Simulation summary

With r2SCAN meta-GGA, we obtain for YFe2Ni3 (space group Cmmm, orthorhombic) a formation enthalpy of -0.21 eV/atom. With r2SCAN meta-GGA, we obtain for V3TcB4 (space group Pmm2, orthorhombic) a formation enthalpy of -0.80 eV/atom. With r2SCAN meta-GGA, we obtain for RePN3 (space group C2/c) a formation enthalpy of -0.32 eV/atom. With r2SCAN meta-GGA, we obtain for V5Ir3 (space group P-4m2, tetragonal) a formation enthalpy of -0.55 eV/atom. With r2SCAN+rVV10, we obtain for MnSnO4 (space group Pnc2, orthorhombic) a formation enthalpy of -1.94 eV/atom. With r2SCAN meta-GGA, we obtain for MoCr2Co2Be18 (space group Fd-3m, cubic) a formation enthalpy of -0.10 eV/atom. Calculations on Rb2Ca9Se9 (space group I4/mmm, tetragonal) with r2SCAN meta-GGA yield a formation enthalpy of -2.04 eV/atom. Calculations on U5Ni3C (space group Ama2, orthorhombic) with r2SCAN meta-GGA yield a formation enthalpy of 0.00 eV/atom. Calculations on NaFeZr2F11 (space group C2/m, monoclinic) with r2SCAN meta-GGA yield a formation enthalpy of -3.59 eV/atom. Calculations on BaMgZnP2 (space group P-3m1, trigonal) with r2SCAN meta-GGA yield a formation enthalpy of -0.96 eV/atom. Calculations on Sr2MnO2Cl2 (space group I4/mmm, tetragonal) with r2SCAN+rVV10 yield a formation enthalpy of -2.72 eV/atom. With r2SCAN+rVV10, we obtain for RbLu3O5 (space group R3m) a formation enthalpy of -3.42 eV/atom. Calculations on L10 TiGa (space group P4/mmm) with DFT (PBE) yield a formation enthalpy of -0.47 eV/atom. Calculations on KZnAs (space group I4_1md, tetragonal) with r2SCAN+rVV10 yield a formation enthalpy of -0.44 eV/atom. Calculations on ScAg3 (space group Pm-3m, cubic) (spin polarization neglected) with r2SCAN meta-GGA yield a formation enthalpy of -0.06 eV/atom. Calculations on Sc2AlSi2 (space group Pbam, orthorhombic) with r2SCAN meta-GGA yield a formation enthalpy of -0.66 eV/atom. With r2SCAN+U, we obtain for yttrium orthochromite (space group R3c, rhombohedral) a formation enthalpy of -3.17 eV/atom. Calculations on caesium hexafluorobismuthate (space group Fm-3m, cubic) with r2SCAN+rVV10 yield a formation enthalpy of -2.38 eV/atom. With r2SCAN meta-GGA, we obtain for UHf2N2 (space group R-3m, rhombohedral) a formation enthalpy of -1.44 eV/atom. With r2SCAN meta-GGA, we obtain for Cu2CoAlS4 (space group P-4m2, tetragonal) a formation enthalpy of -0.68 eV/atom. With r2SCAN meta-GGA, we obtain for Ti4Nb5Cu (space group R-3m, rhombohedral) a formation enthalpy of 0.05 eV/atom. Calculations on MgMn3O4 (space group P-4m2) with DFT (PBE) yield a formation enthalpy of -1.68 eV/atom. With r2SCAN meta-GGA, we obtain for KPtO2 (space group P2/m) a formation enthalpy of -1.05 eV/atom. Calculations on Cr2TeO5 (space group P2_1/m, monoclinic) with r2SCAN+U yield a formation enthalpy of -1.81 eV/atom.